Calculated properties

Task: estimate the r2SCAN result for monoclinic sodium calcium plutonium sulfide (NaCa2PuS4) (P2/m).
Answer: average net Bader charge per Na atom 0.86 e, average net Bader charge per Ca atom 1.52 e, average net Bader charge per Pu atom 1.83 e and average net Bader charge per S atom -1.43 e